{"compound": "indium gallium zinc oxide", "space_group": "No. 10", "system": "P_O defect, Ga and Zn ordered in rows, charge 0, spin 1/2, on the O site with 2 Ga and 2 Zn at a mean 2.03 Å, about Cs symmetry, nucleus: O with 2 Ga at 1.86 to 1.87 Å and 1 Zn at 2.04 Å, 2.96 Å from the atom with the most spin", "method": "r2SCAN on HSE06 geometries", "remark": "this charge is never the stable one; in a test radical the isotropic part was over 25% off the all-electron value", "isotropic ¹⁷O hyperfine coupling a [MHz]": -31.7, "axial ¹⁷O hyperfine coupling b (A∥ = a + 2b) [MHz]": -6.77}